(101) surface of α-cristobalite SiO2 with 4.9 Q³ silanols per nm², reaction Ge-O-H* + LaCp3 → Ge-O-La(C5H5)2* + CpH (next cycle's ligand exchange; following O-H* + GeCl4 → O-GeCl3* + HCl and then O-GeCl3* + H2O → O-GeCl2(OH)* + HCl and then O-GeCl2(OH)* + H2O → O-GeCl(OH)2* + HCl and then O-GeCl(OH)2* + H2O → O-Ge(OH)3* + HCl; the grafted Ge is bonded to one O of the surface), 1.63 nm² cell by r2SCAN+rVV10 -> computed HOMO–LUMO gap of the thin slab before reaction (including surface states) 6.47 eV, computed E_LUMO − E_HOMO of the thin slab in the TS configuration (surface states counted) 3.19 eV, computed final-state band gap E_g of the thin slab (with surface states, without any gas-phase product) 3.90 eV